First-principles data

Q: What does r²SCAN + Landauer transport give for the Ti-terminated C49 TiSi2(010) / 8 Cl atoms per nm² / Si2-terminated C49 TiSi2(010) junction (bottom-to-top order, close-packed directions parallel) (remark: this method missed its lab check on sharp joins of pure metals; an idealized interface)?
A: The specific resistance is 153 fΩ m², the mean electron reflection probability is 97.1 % and the Landauer conductance per area is 0.006327 ×10¹⁵ S/m².

Task: estimate the LDA + Landauer transport result for the bcc molybdenum (001) junction containing 45.3 oxygen atoms per square nanometre at the interface (bottom-to-top order, close-packed directions parallel) (remark: the same calculation in r2SCAN missed its lab check on sharp joins of pure metals; an idealized interface; its magnetic state is unsure; a lower structure may exist).
Answer: specific resistance 9.10 fΩ m², mean electron reflection probability 92.1 % and Landauer conductance per area 0.1012 ×10¹⁵ S/m²

Q: What does LAK + Landauer transport give for the Σ3 (77-5)/(-1 -1 11) [1-10] asymmetric tilt grain boundary in silver, fcc phase (remark: the same calculation in r2SCAN missed its lab check; may depend on the cell's size)?
A: The specific resistance is 0.108 fΩ m², the mean electron reflection probability (incident from the (77-5) grain) is 9.02 %, the mean electron reflection probability (incident from the (-1 -1 11) grain) is 8.09 % and the Landauer conductance per area is 0.7910 ×10¹⁵ S/m².

Task: estimate the r²SCAN + Landauer transport result for the (11-28)[1-100] symmetric tilt GB in hcp Zr (remark: this method missed its lab check; may include another fault beside the boundary; may depend on the cell's size).
Answer: specific resistance 3.01 fΩ m², mean electron reflection probability 63.9 % and Landauer conductance per area 0.2121 ×10¹⁵ S/m²

Q: What does PBEsol + Landauer transport give for the (30-34)[1-210] symmetric tilt GB in hcp Hf (remark: the same calculation in r2SCAN missed its lab check)?
A: The specific resistance is 2.84 fΩ m², the mean electron reflection probability is 60.8 % and the Landauer conductance per area is 0.2142 ×10¹⁵ S/m².

Task: estimate the LAK + Landauer transport result for the fcc Rh(111) / 7 atomic planes of N-terminated rock-salt TaN(111) / fcc Rh(111) junction (listed from the bottom up, matched at 4:3:4 surface cells, strained by up to 0.1%, each crystal's close-packed rows turned from the last one's by 30° then 30°, the two leads aligned) (remark: the same calculation in r2SCAN missed its lab check on sharp joins of pure metals; an idealized interface; a layer is distorted or partly rebuilt).
Answer: specific resistance 19.6 fΩ m², mean electron reflection probability 97.8 % and Landauer conductance per area 0.04977 ×10¹⁵ S/m²

Q: What does PBEsol+SOC + Landauer transport give for the Σ9 (110)/(-7-78)[1-10] asymmetric tilt grain boundary in bcc Ta (remark: the same calculation in r2SCAN missed its lab check; may depend on the cell's size)?
A: The specific resistance is 1.08 fΩ m², the mean electron reflection probability (incident from the (110) grain) is 65.4 %, the mean electron reflection probability (incident from the (-7-78) grain) is 65.5 % and the Landauer conductance per area is 0.6057 ×10¹⁵ S/m².